Simulation summary

1. interstitial O near the interface of SiO2 on Si0.5Ge0.5(001) strained to Si, 3.7 Å into the amorphous SiO2 from interface 2, bonded to 1 O + 1 Si at charge 0, bonded to 2 Si at charge -2: r²SCAN (remark: one site in one model; one charge is only metastable; not converged with the cell's size; its depth differs with its charge; the same calculation in HSE06 missed its lab check) transition level above valence band of Si0.5Ge0.5 (0/-2) -0.77 eV, transition level above valence band of Si0.5Ge0.5 (-1/-2) -0.71 eV
2. hydrogen interstitial (H_i) in the vicinity of the interface between HfO2/SiO2 and Si0.5Ge0.5(001) coherently strained to silicon, 0.6 Å into the amorphous SiO2 from interface 1, the upper (001) face of Si0.5Ge0.5 against SiO2, bonded to 1 Ge + 1 Si at charge +1, bonded to 1 Si at charge -1: TASK (remark: one site in one model; its rebonding leaves an atom further out short of a bond; its depth differs with its charge; the same calculation in HSE06 missed its lab check) transition level above valence band of Si0.5Ge0.5 (+1/0) 0.30 eV